First-principles data

Task: estimate the transition-state theory on rev-vdW-DF2//r2SCAN+rVV10 result for (1,3-cyclohexadiene)(p-cymene)ruthenium adsorbed on H/Si(100)-(2×1) at one H per dimer atom (1.18 nm² cell) (remark: not checked against measurements; crowded by its periodic images).
Answer: Arrhenius activation energy of molecular desorption at 250 °C 0.64 eV, log10 of the rate coefficient for molecular desorption in s⁻¹ at 150 °C 10.6, log10 of the rate coefficient for molecular desorption in s⁻¹ at 250 °C 12.1 and log10 of the rate coefficient for molecular desorption in s⁻¹ at 350 °C 13.1

Q: What does DFT-PBEsol give for a 6-atom Sb cluster on bare distorted cubic TaN(100) (lowest form found, unreacted with the surface) (remark: the same calculation in r2SCAN+rVV10 missed its lab check; a larger cell may hold a lower, longer shape; a soft, vacancy-free slab, unlike the real crystal)?
A: The energy required to detach a single atom from the cluster onto the bare surface as an isolated adatom is 0.56 eV.

Task: estimate the harmonic transition-state theory on optB88-vdW//rev-vdW-DF2 result for SiCH3* + H* → CH4* + Si* on an Si-terminated tetragonal-phase MoSi2(112) slab (remark: the same calculation in rev-vdW-DF2 missed its lab check on barriers; the surface itself rearranges).
Answer: 200 °C forward rate constant per site at unit coverages, log10(k/s⁻¹) -9.8, 300 °C forward rate constant per site at unit coverages, log10(k/s⁻¹) -5.7, 400 °C forward rate constant per site at unit coverages, log10(k/s⁻¹) -2.8 and base-10 logarithm of the per-site reverse rate constant in s⁻¹ at 300 °C and unit coverages -5.2

Task: estimate the r2SCAN+rVV10 result for a freestanding (100)-oriented nonpolar Pbcn HfO2 thin film with a thickness of 2 cation layers (indexed on a 4.9 × 5.7 × 5.2 Å cell, bare) (remark: not checked against measurements; the film left that phase as it relaxed, and what it became depends on the search).
Answer: d_1,2 (cation layers numbered from the surface, mean of both surfaces) 2.670 Å

Q: What does harmonic transition-state theory on RPBE//rev-vdW-DF2 give for Al(CH3)3Cl* dissociation to Al(CH3)3* + Cl* at the (0001) surface of cobalt (remark: a bond is so stretched that an adsorbate may be little more than its pieces; only an estimate, as no saddle converged; a reactant or product has no intact minimum)?
A: The log10 of the forward rate constant in s⁻¹ at 200 °C is 9.9, the log10 of the forward rate constant in s⁻¹ at 300 °C is 10.3 and the log10 of the forward rate constant in s⁻¹ at 400 °C is 10.5.

Task: estimate the DFT-r2SCAN result for an interstitial O2 molecule in amorphous In-Ga oxide (In:Ga = 3:1) (charge -2, as a peroxide ion, with O bonded to In at 2.25 Å, In at 2.27 Å, In at 2.49 Å, and O bonded to In at 2.21 Å, In at 2.27 Å, In at 2.34 Å) (remark: a learned potential made the glass).
Answer: bond distance R_O–O 1.532 Å, ω_max of the defect (harmonic, host fixed) 818 1/cm and average net Bader charge on that O -0.73 e

Task: estimate the RPBE ΔSCF on r2SCAN+rVV10 geometries result for a surface Ru atom (bonded to O and 9 Ru, and to Pt of the adsorbate; 1.1 Å below the adsorbate-free surface's top heavy atom; one of 2 alike) beside the adsorbed product of the step Pt(MeCp)Me3 → Pt(MeCp)Me2* + Me* on Ru(0001)-p(2×2)-O (θ = 1/4, hcp sites) (coverage 0.99 per nm²) (remark: its lab check passed, but had no case like this; the product may have lower forms).
Answer: Ru 3d5/2 binding energy (referenced to the Fermi level, calibrated to one measured line) 280.18 eV and Ru 3d5/2 core-level shift with respect to the substrate line 0.18 eV

Task: estimate the ωB97M-V//ωB97X-D3(BJ) result for gaseous Ti(OH)4 (name: tetrahydroxotitanium).
Answer: Ti 3d character of the excess-electron orbital in the relaxed anion 79 %, O 2p character of the excess-electron orbital in the relaxed anion 6 %, fraction of the relaxed anion's excess-electron orbital outside the occupied free-atom shells 10 % and excess-electron orbital RMS radius (optimised anion) 1.1 Å

Task: estimate the B3LYP-D4/C-PCM result for the first intermediate in the aqueous cleavage of the Si-O bond of SiF3-OSiH3 (a cluster model of SiO2) by H2PO4⁻ (3 further explicit waters, etchant at 1 mol/L, associative path; at this point: adduct).
Answer: interatomic distance r(Si-O) for the bond to the departing group 1.642 Å

Task: estimate the PBE0-D3(BJ)/SMD//B3LYP-D4 result for Ga–As bond cleavage in Ga(OH)2(H2O)-AsH2 (a cluster model of GaAs) by H2SO4 in aqueous solution (3 further explicit waters, etchant at 1 mol/L, its parts already together, a path on which the metal first binds the new group) (remark: this method missed its lab check; includes the metal's uptake of water; the metal may hold too few waters).
Answer: reactant-complex free energy at 25 °C, referenced to the free reactants -46.0 kJ mol⁻¹, ΔG‡ of the first step (H transfer) measured from the separated reactants at 25 °C 11.8 kJ mol⁻¹, Gibbs energy of the first intermediate relative to the separated reactants (with the bond whole and no new group other than water on the metal, 25 °C) -7.3 kJ/mol, ΔG of TS2 vs. separated reactants (Ga–O formation, 25 °C) 3.5 kJ mol⁻¹, ΔG(separated reactants → Int2) at 25 °C, with the bond still intact and a new ligand other than water on the metal -23.8 kJ mol⁻¹ and TS3 free energy vs. free reactants (Ga-As bond rupture, 25 °C) -12.6 kJ mol⁻¹

Q: What does LAK on r2SCAN geometries give for an O atom (bonded to 2 In and 2 Zn; 3.70 Å from the defect) at interstitial H (charge +1; as a hydroxyl; nearest metals Ga at 2.3 Å, In at 2.6 Å, Ga at 2.6 Å, Zn at 2.7 Å and Ga at 2.9 Å) in amorphous InGaZnO4 (remark: such values missed their lab check; a learned potential made the glass)?
A: The ¹⁷O quadrupole coupling C_Q (eQV_zz/h) is -3.05 MHz.

Q: What does DFT-PBEsol give for the bcc Nb(110) / bcc W(110) junction (listed from the bottom up, strained by up to 2.1%, close-packed rows parallel) (remark: the same calculation in r2SCAN missed its lab check; an idealized interface)?
A: The work of adhesion of W on Nb is 6.23 J/m2.

Task: estimate the ωB97M-V//ωB97X-D3(BJ) result for the gas-phase dissociative electron attachment e⁻ + Hf(NMe2)2(OiPr) → Hf(NMe2)2 + OiPr⁻ (remark: not checked against measurements).
Answer: thermochemical threshold Eth(0 K) 3.22 eV

Task: estimate the HSE06 on r2SCAN+rVV10 geometries result for antipolar orthorhombic (Pbca) Hf0.5Zr0.5O2 co-doped with 12.5 cat.% Gd and 12.5 cat.% Ta (stress-free, one quasi-random Hf12Zr12Gd4Ta4O64 cell) (remark: not checked against measurements; 4f levels left out).
Answer: calculated electronic band gap (counting any defect levels) 5.0 eV

Task: estimate the r2SCAN+rVV10 result for the reaction Si-Si + HCl → Si-Cl + H-Si of one molecule with one Si-Si bond in hydrogenated amorphous silicon carbide (SiC:H) with 42% H (modelled as Si40C44H60) (at one 2.39 Å bond picked as typical, with the attacked Si bonded to 2 C and 2 Si, and the leaving Si to 1 H, 2 C and 1 Si at angles of 98°, 116° and 116° to the bond, in the product) (remark: the glass is a bond-switching model).
Answer: net charge on the attacked Si by Bader partitioning 2.09 e, Bader charge on the leaving Si atom 2.72 e, Bader charge of the chlorine from the molecule -0.77 e and net atomic charge of the transferred H from Bader analysis -0.68 e

Q: What does rev-vdW-DF2//PBE0-D3(BJ) give for the gas-phase reaction Al(CH3CH(CH2)CH3)2(MeCp) → Al(CH3CH(CH2)CH3)(MeCp)(CH3) + CH3CHCH2 (remark: the same calculation in ωB97M-V missed its lab check on main-group barriers; a bond opens before this saddle, over an unknown barrier)?
A: The activation enthalpy ΔH‡ at 298 K, one step is 146.9 kJ mol⁻¹.

Q: What does DFT-HSE06 give for Ta2Be intermetallic (space group I4/mcm) (remark: not checked against measurements)?
A: The specific Sharvin conductance, (001) plane is 0.635 ×10¹⁵ S/m², the specific Sharvin conductance, (100) plane is 0.493 ×10¹⁵ S/m², the specific Sharvin conductance, (110) plane is 0.508 ×10¹⁵ S/m², the specific Sharvin conductance, (101) plane is 0.611 ×10¹⁵ S/m², the specific Sharvin conductance, (111) plane is 0.592 ×10¹⁵ S/m² and the average Sharvin conductance per unit area over all plane orientations is 0.565 ×10¹⁵ S/m².

Task: estimate the r2SCAN+rVV10 result for the perovskite polymorph of KNbO3 ((001) film at -3% biaxial strain, space group P4mm) (remark: not checked against measurements).
Answer: calculated electronic band gap 2.1 eV

Task: estimate the r2SCAN+rVV10 result for the reaction Si-N + HF → Si-F + H-N of one molecule with one Si-N bond in vitreous Hf2Si2O5N2 (mean over 2 typical bonds) (remark: this method missed its lab check on reaction energies; a learned potential made the glass; the search is unsure in glasses with a metal; many such bonds gave no path; at some sites the attacked bond doesn't fully break).
Answer: product-state energy with the free molecule plus empty glass as the zero of energy (negative = more stable) -0.49 eV

Task: estimate the scalar-relativistic Hartree-Fock result for a pair of neutral K and Y atoms in vacuum (lowest electronic state found, head-on collision, by centre-of-mass energy) (remark: not checked against measurements).
Answer: r_min at 1000 eV 0.555 Å and r_min at 3000 eV 0.3798 Å

Q: What does DFT-PBEsol give for Ga-site P in monoclinic gallia (tetrahedral Ga site, charge +2)?
A: The d(P–O) to the closest O atom is 1.56 Å, the bond-stretching force constant k between P and its nearest O neighbor is 27.3 eV/Å², the P–O distance to the 2nd nearest O atom is 1.56 Å, the bond-stretching force constant between phosphorus and its 2nd closest oxygen atom is 25.6 eV/Å², the interatomic distance r(P–O) to the 3rd through 4th closest O atoms is 1.57 Å and the spring constant for stretching between phosphorus and the 3rd to 4th closest oxygen atoms is 23.7 eV/Å².

Q: What does DFT-r2SCAN give for an O monovacancy paired with a Ti monovacancy in rutile (titania) (charge -2, atom: O with 3 Ti at 1.77 to 2.05 Å, 4.0 Å from the defect)?
A: The ground-state partial charge on oxygen from Bader analysis is -1.15 e and the Bader charge difference Δq of O (defective minus pristine crystal) is 0.02 e.

Q: What does scalar-relativistic ωB97M-V give for a pair of neutral Fe and Pb atoms in vacuum (lowest electronic state found, relative to the separate atoms) (remark: not checked against measurements; lacks spin-orbit coupling, which matters here)?
A: The E_int at R = 1 Å is 190.8 eV, the E_int at R = 1.1 Å is 125.0 eV, the E_int at R = 1.2 Å is 82.30 eV, the E_int at R = 1.3 Å is 53.96 eV, the E_int at R = 1.4 Å is 35.57 eV and the E_int at R = 1.5 Å is 23.04 eV.

Task: estimate the r2SCAN+rVV10 result for monoclinic (P21/c) HfO2 with Mg on 9.38% of the cation sites and compensating vacancies on 4.69% of the O sites (stress-free, one quasi-random Hf29Mg3O61 cell).
Answer: beta angle of the monoclinic unit cell 99.2 deg and cell volume per cation 34.04 Å³